DFT results

Within r2SCAN+rVV10, C₁₄H₈Cu₂N₆O (C2/c) is found to have a hole mass (along c) of 1.5 m_e, a hole mass (along b) of 15 m_e and a hole mass (normal to the bc plane) of 42 m_e.